Calculated properties

Q: What does HSE03+SOC give for cubic W5Mo3 (space group Im-3m) (using the Nb3W5 cell parameters)?
A: The calculated band gap is 0.00 eV.

Q: What does M11-L give for La6Al2NO (space group Fm-3m) (-3% biaxial strain in the (110) plane, other dimensions held)?
A: The calculated band gap is 0.00 eV.

Task: estimate the PBEsol result for 4H-SiC (space group P63mc) (+3.6% shear strain between [1-100] and [0001]).
Answer: calculated band gap 1.92 eV
Experiment gives unstrained SiC (4H, P63mc) a band gap of 3.23 eV (approximate).

Q: What does HSE06 give for post-aragonite calcium carbonate (space group Pmmn)?
A: The calculated band gap is 6.28 eV.

Task: estimate the HSE06+D3(BJ) result for monoclinic C2I4O2Pt2 (space group C2/c).
Answer: calculated band gap 2.56 eV

Q: What does r²SCAN+D3(BJ) give for C4H12Br4FeN (space group F-43m)?
A: The calculated band gap is 1.87 eV.

Task: estimate the HSEsol result for trigonal Cd5SrP4 (space group P-3m1).
Answer: calculated band gap 0.46 eV

Task: estimate the PBEsol result for monoclinic Pt3CuAu2La2 (space group Cm) (+2.4% equibiaxial strain in (001)).
Answer: calculated band gap 0.00 eV

Q: What does HSE06+D3(BJ) give for C4H5NO4S (space group P-1) (+2% biaxial strain in the (100) plane)?
A: The calculated band gap is 4.85 eV.

Q: What does optB86b-vdW give for Hf4GaS8 (space group F-43m)?
A: The calculated band gap is 0.00 eV.

Task: estimate the HSE12s result for hexagonal Al3Co (space group P63/mmc) (uniaxial strain ε = +2.25% along [0001]).
Answer: calculated band gap 0.00 eV

Q: What does PBEsol give for tetragonal Ni4Pt (space group I4/mmm) (opposite spins on successive (100) layers)?
A: The calculated band gap is 0.00 eV.

Task: estimate the HISS result for C10H8N6 (space group P21).
Answer: calculated band gap 5.16 eV

Task: estimate the M11 result for C6H8Cl6Cu2N4 (space group P-1) (-2.4% biaxial strain in the (001) plane) (remark: not the ground state).
Answer: calculated band gap 8.17 eV

Task: estimate the HSE06+D3 result for triclinic C18H4F4N4S4 (space group P-1) (at a pressure of 1.5 GPa).
Answer: calculated band gap 1.78 eV

Q: What does HSE06 give for IrNiCu2 (space group C2/m) (-2% biaxial strain in the (100) plane)?
A: The calculated band gap is 0.00 eV.

Q: What does r2SCAN give for trigonal HfInNaF6 (space group P312) (+2% equibiaxial strain in (10-10))?
A: The calculated band gap is 4.67 eV.

Q: What does rVV10 give for monoclinic Al4CuNi (space group C2/m)?
A: The calculated band gap is 0.00 eV.

Q: What does HSE12s give for cubic Zn2AgSc (space group Fm-3m)?
A: The calculated band gap is 0.00 eV.

Task: estimate the r2SCAN result for CaReSb2 (space group P4/nmm) (on the lattice of CaMnSb2).
Answer: calculated band gap 0.00 eV

Q: What does vdW-DF-cx give for TaAlGe (space group Cmcm)?
A: The calculated band gap is 0.00 eV.

Task: estimate the N12-SX result for Ga2Al2NAs3 (space group P-4m2).
Answer: calculated band gap 1.29 eV

Q: What does r²SCAN+D3(BJ) give for tetragonal AuBF5 (space group P4/n) (remark: doubtful: a missing or small moment may come from starting with too little spin, or none)?
A: The calculated band gap is 0.00 eV.

Q: What does GW (G0W0@r²SCAN) give for orthorhombic SnPb2S3 (space group Pmmn) (-1% equibiaxial strain in (001))?
A: The calculated band gap is 1.19 eV.

Q: What does LAK give for tetragonal Mn2LuGe2 (space group I4/mmm)?
A: The calculated band gap is 0.00 eV.

Task: estimate the LDA result for trigonal Al5InP2As4 (space group P3m1) (at a pressure of 2 GPa).
Answer: calculated band gap 0.50 eV

Task: estimate the SCAN result for cubic Hf3N4 (space group I-43d) (-3% biaxial strain in the (110) plane).
Answer: calculated band gap 1.25 eV
As measured, unstrained Hf3N4 (cubic (c-Hf3N4), I-43d) has a band gap of 1.8 eV.

Task: estimate the GW (G0W0@LDA) result for trigonal AlSrGeH (space group P3m1).
Answer: calculated band gap 1.13 eV

Task: estimate the SCAN result for tetragonal YbFCl (space group P4/nmm) (remark: 4f levels left out).
Answer: calculated band gap 6.49 eV

Task: estimate the HSE06 result for orthorhombic Cd5ZnHg6Se4Te8 (space group Fmm2) (strained +1.2% in shear between [100] and [010]).
Answer: calculated band gap 0.50 eV

Q: What does TASK give for monoclinic SrBaO4 (space group C2/m) (at a pressure of 12 GPa)?
A: The calculated band gap is 4.09 eV.

Task: estimate the DSH result for C16H4F10N4 (space group P-1) (at 2 GPa).
Answer: calculated band gap 4.73 eV